DFT results

According to HSE06 on r2SCAN geometries, an O atom (bonded to 1 In, 2 Ga and 1 Zn; 2.88 Å from the defect) at an O vacancy holding one H (charge +1; as H on metal; the missing O was bonded to 2 In, 1 Ga and 1 Zn; nearest metals In at 2.0 Å, Zn at 2.1 Å, Ga at 2.2 Å, In at 2.8 Å and Zn at 3.2 Å) in amorphous InGaZnO4 (a-InGaZnO4) (remark: such values missed their lab check; a learned potential made the glass) has a C_Q (e²qQ/h) of ¹⁷O of -2.84 MHz.